Compound & Symmetry & Case & Method & Result \\
\hline
Sc3PTe & P2_1/m & - & r2SCAN & lattice constant a 6.405 Å; lattice parameter b 3.928 Å; c-axis length 8.695 Å \\
Y8Ni & P-62m & - & PBEsol & lattice constant a 9.001 Å; c-axis length 3.605 Å \\
Li2ZnSi & P-3m1 & zinc-site gallium (Ga_Zn), 1/18 substitution & r2SCAN & lattice constant a 4.185 Å; c-axis length 8.234 Å; avg. dopant–NN distance (3 neighbors) 2.428 Å; relative change in volume per atom 0.053 % \\
Ti6Cd2P & P-62m & - & r2SCAN & lattice constant a 7.407 Å; c-axis length 3.290 Å; crystal density 5.769 g/cm³; average distance from each atom to its closest neighbor 2.629 Å; average distance from Cd to its 11 nearest neighbors 2.942 Å \\
vysotskite (palladium sulfide) & - & palladium-site bismuth (Bi_Pd) (site 3 of 3), 1/16 substitution & r2SCAN & lattice constant a 6.551 Å; c-axis length 6.716 Å; avg. dopant–NN distance (4 neighbors) 2.697 Å; relative change in volume per atom 3.608 % \\
ordered In0.5Al1.5BP3 & P3m1 & aluminum-site lead (Pb_Al) (site 1 of 3), 1/9 substitution & r2SCAN & lattice constant a 3.712 Å; c-axis length 18.79 Å; avg. dopant–NN distance (4 neighbors) 2.603 Å; relative change in volume per atom 2.322 % \\
SrScAgTe3 & P2_1/m & silver-site cadmium (Cd_Ag), 1/4 substitution & r2SCAN & lattice constant a 8.746 Å; lattice parameter b 4.340 Å; c-axis length 9.892 Å; avg. dopant–NN distance (6 neighbors) 2.880 Å; relative change in volume per atom 1.033 % \\
hexagonal tungsten carbide & - & carbon-site silicon (Si_C), 5.56% Si doping & r2SCAN & lattice constant a 2.936 Å; c-axis length 2.863 Å; avg. dopant–NN distance (6 neighbors) 2.328 Å; relative change in volume per atom 2.643 % \\
Y2H2BrI3 & P3m1 & - & r2SCAN+D3(BJ) & lattice constant a 3.946 Å; c-axis length 15.12 Å \\
Hg2NCl & P6_3/mmc & - & HSE06 & lattice constant a 6.607 Å; c-axis length 11.24 Å; crystal density 7.044 g/cm³; average distance from each atom to its closest neighbor 2.372 Å; average distance from Cl to its 6 nearest neighbors 3.350 Å \\
Ti2VO6 & C222 & In substituting for V, 1 in 4 & r2SCAN & lattice constant a 5.709 Å; lattice parameter b 9.941 Å; c-axis length 6.286 Å; avg. dopant–NN distance (4 neighbors) 2.019 Å; relative change in volume per atom 2.503 % \\
Ti2ZnN & P63/mmc & W substituting for Ti, 1 in 16 & r2SCAN & lattice constant a 2.995 Å; c-axis length 13.34 Å; avg. dopant–NN distance (3 neighbors) 2.106 Å; relative change in volume per atom -0.384 % \\